{"formula": "C2H4 adsorbate on F-modified α-cristobalite SiO2(101) (F: 4.9 nm⁻²)", "case": "molecularly adsorbed at 0.61 per nm²", "xc": "r2SCAN+rVV10", "minimum nonbonded C(ads)···O(surf) distance [angstrom]": 3.23, "maximum change in C–H bond length upon adsorption [angstrom]": 0.002, "largest change in d(C–C) from the free to the adsorbed molecule [angstrom]": 0.001}